First-principles data

DLPNO-CCSD(T)/CBS//B3LYP-D4 plus ωB97M-V/SMD solvation predicts that the aqueous oxidation of the Si-Si bond of SiHF2-SiH3 (a cluster model of silicon) by H2O2 with HCl (3 further explicit waters, etchant at 1 mol/L, its parts already together, an alternative to the lowest path found, one-step oxidation) (remark: this method missed its lab check) has a Gibbs energy barrier at 25 °C (largest rise from the reactants or any minimum reached first) of 82.2 kJ/mol.
r²SCAN-D4/SMD//B3LYP-D4 gives HF-mediated Ge–O cleavage of Ge(OH)F2-OSiH3 in water (cluster model for the oxide of SiGe) (with 3 extra explicit water molecules and 1 M etchant, via an associative route) (remark: this method missed its lab check; another path, with a much lower barrier, may be taken instead) a Gibbs energy barrier at 25 °C (largest rise from the reactants or any minimum reached first) of 41.0 kJ/mol and a log10 of the Eyring rate per bond in s⁻¹ (25 °C, 1 mol/L of etchant) of 5.6.
ωB97M-V/C-PCM//B3LYP-D4 gives the breaking of the silicon–nitrogen bond of Si(CH3)(NH2)2-NHSiH3, a cluster mimicking SiCN, by the F⁻ anion with the NH4⁺ cation in water (associative mechanism, not the lowest pathway located, 3 additional explicit waters, preformed etchant complex at 1 mol/L) (remark: this method missed its lab check; ωB97M-V's Si-N barriers are far below those from measured etch rates) a Gibbs energy barrier at 25 °C (largest rise from the reactants or any minimum reached first) of 78.5 kJ/mol.
PBE0-D3(BJ)/SMD//B3LYP-D4 gives the cleavage of the Si–O bond by aqueous F⁻ in the Si(OSiH3)(OH)2-OSiH3 cluster model of SiO2 (with 2 extra explicit water molecules and 1 M etchant, via an associative route) (remark: this method missed its lab check) a Gibbs energy barrier at 25 °C (largest rise from the reactants or any minimum reached first) of 52.5 kJ/mol and a log10 of the Eyring rate per bond in s⁻¹ (25 °C, 1 mol/L of etchant) of 3.6.
ωB97M-V/C-PCM//B3LYP-D4 gives the aqueous cleavage of the Si-Cl bond of Si(SiH3)3-Cl (a cluster model of silicon after a halogen's etch) by HF2⁻ (6 further explicit waters, etchant at 1 mol/L, associative path) (remark: this method missed its lab check; rough, as its top isn't a saddle) a Gibbs energy barrier at 25 °C (largest rise from the reactants or any minimum reached first) of 52.4 kJ/mol and a log10 of the Eyring rate per bond in s⁻¹ (25 °C, 1 mol/L of etchant) of 3.6.
DLPNO-CCSD(T)/CBS//B3LYP-D4 plus ωB97M-V/SMD solvation gives Al-N bond breaking by HF(aq) in AlN modeled as an AlCl2(H2O)-NH2 cluster (3 additional explicit waters, etchant concentration 1 mol/L, via initial coordination of the entering group to the metal) (remark: this method missed its lab check; the metal has fewer neighbors than in many solids, so may react far more easily than its film; the metal may hold too few waters; ωB97M-V's barriers on metals are below measured ones) a Gibbs energy barrier at 25 °C (largest rise from the reactants or any minimum reached first) of 57.6 kJ/mol and a log10 of the Eyring rate per bond in s⁻¹ (25 °C, 1 mol/L of etchant) of 2.7.
ωB97M-V/SMD//B3LYP-D4 predicts that the aqueous oxidation of the Ge-H bond of GeH3-H by H2O2 with F⁻ (3 further explicit waters, etchant at 1 mol/L, its parts already together, one-step oxidation) (remark: this method missed its lab check; probably too high, as this functional overestimates saddles with a long O-O bond; ωB97M-V's barriers for Ge and SiGe are far above those from measured etch rates) has a Gibbs energy barrier at 25 °C (largest rise from the reactants or any minimum reached first) of 165.3 kJ/mol and a log10 of the Eyring rate per bond in s⁻¹ (25 °C, 1 mol/L of preassociated etchant) of -16.2.
ωB97M-V/C-PCM//B3LYP-D4 predicts that the aqueous cleavage of the Si-O bond of SiH(SiH3)2-OH (a cluster model of silicon) by water (helped by H3PO4) (3 further explicit waters, etchant at 1 mol/L, associative path) (remark: this method missed its lab check) has a Gibbs energy barrier at 25 °C (largest rise from the reactants or any minimum reached first) of 67.0 kJ/mol and a log10 of the Eyring rate per bond in s⁻¹ (25 °C, 1 mol/L of etchant) of 1.0.
ωB97M-V/SMD//B3LYP-D4 gives the aqueous Si(OH)3-F + H2O reaction (Si-F cleavage) (microsolvated by 2 additional waters, in pure water, associative channel) (remark: this method missed its lab check) a Gibbs energy barrier at 25 °C (largest rise from the reactants or any minimum reached first) of 78.1 kJ/mol and a log10 of the Eyring rate per bond in s⁻¹ (25 °C, in pure water) of -0.9.
ωB97M-V/SMD//B3LYP-D4 gives the water-only wet etch step on an oxidized Ge nitride surface (cluster GeF3-NHGe(OH)3, Ge-N bond hydrolyzed) (microsolvated by 3 additional waters, in pure water, associative channel) (remark: this method missed its lab check) a Gibbs energy barrier at 25 °C (largest rise from the reactants or any minimum reached first) of 42.4 kJ/mol and a log10 of the Eyring rate per bond in s⁻¹ (25 °C, in pure water) of 5.4.
ωB97M-V/C-PCM//B3LYP-D4 gives aqueous H2PO4⁻ attack on the Sn-O bond joining Sn(CH3)(OH)2 and OSn(OH)2CH3 in a tin-oxo resist cluster model (3 additional explicit waters, etchant concentration 1 mol/L, via initial coordination of the entering group to the metal) (remark: this method missed its lab check; rough, as its top isn't a saddle; the metal has fewer neighbors than in many solids, so may react far more easily than its film; the metal may hold too few waters; ωB97M-V's barriers on metals are below measured ones; forms with a further bridge, which can be much lower, were left out) a Gibbs energy barrier at 25 °C (largest rise from the reactants or any minimum reached first) of 18.5 kJ/mol and a log10 of the Eyring rate per bond in s⁻¹ (25 °C, 1 mol/L of etchant) of 9.6.
r²SCAN-D4/SMD//B3LYP-D4 predicts that the aqueous cleavage of the Si-Sb bond of SiF3-SbH2 (a cluster model of antimony-doped silicon) by water (3 further explicit waters, in pure water, associative path) (remark: this method missed its lab check) has a Gibbs energy barrier at 25 °C (largest rise from the reactants or any minimum reached first) of 55.1 kJ/mol and a log10 of the Eyring rate per bond in s⁻¹ (25 °C, in pure water) of 3.1.
PBE0-D3(BJ)/SMD//B3LYP-D4 predicts that the aqueous oxidation of the Si-Si bond of SiH3-SiH3 (a cluster model of silicon) by H2O2 with HCl (3 further explicit waters, etchant at 1 mol/L, its parts already together, an alternative to the lowest path found, one-step oxidation) (remark: this method missed its lab check) has a Gibbs energy barrier at 25 °C (largest rise from the reactants or any minimum reached first) of 124.0 kJ/mol.
ωB97M-V/C-PCM//B3LYP-D4 predicts that aqueous etching of the Si-P bond in a SiH2(OH)-PH2 cluster modelling P-doped silicon by anionic NH2O⁻ (with 3 extra explicit water molecules and 1 M etchant, via an associative route) (remark: this method missed its lab check) has a Gibbs energy barrier at 25 °C (largest rise from the reactants or any minimum reached first) of 38.1 kJ/mol and a log10 of the Eyring rate per bond in s⁻¹ (25 °C, 1 mol/L of etchant) of 6.1.
ωB97M-V/SMD//B3LYP-D4 gives Si-N bond cleavage in Si(OH)3-N(SiH3)2 (silicon nitride cluster model) by H2O2 in water, O-O bond of H2O2 retained (with 3 extra explicit water molecules and 1 M etchant, via an associative route) (remark: this method missed its lab check; ωB97M-V's Si-N barriers are far below those from measured etch rates) a Gibbs energy barrier at 25 °C (largest rise from the reactants or any minimum reached first) of 102.1 kJ/mol, a log10 of the Eyring rate per bond in s⁻¹ (25 °C, 1 mol/L of etchant) of -5.1 and a log10 of the second-order Eyring rate constant per bond in L mol⁻¹ s⁻¹ (25 °C, dilute limit) of -5.1.